formula, symmetry, system, functional, remark, surface energy [J/m²]
tetragonal ordered CdS0.5Se0.5, P4/mmm, "(1 1 0) surface plane, 11.0 Å thick", revPBE, doubtful: it includes the strain energy of another functional's geometry, 0.0